compound & space group & theory & remark & formation energy per atom [eV/atom] \\
\hline
AsSc4SnTe2 & #10 & r²SCAN+rVV10 & - & -1.29 \\
Se6Sn2Ti & #148 & MACE-MPA-0 (machine-learned potential) & doubtful: it includes the strain energy of another functional's geometry & -0.55 \\